{"compound": "the transition state of the gas-phase ligand exchange Mo(CH2CHCH2)Cp(CO)2 + TiCl4 → MoCpCl(CO)2 + Ti(CH2CHCH2)Cl3", "system": "singlet path, step 1 of 2", "method": "ωB97X-D3(BJ)", "Ti–C distance (bond formed in the reaction) [angstrom]": 2.21, "Mayer bond order (MBO) of the Ti–C bond created during the reaction": 0.85}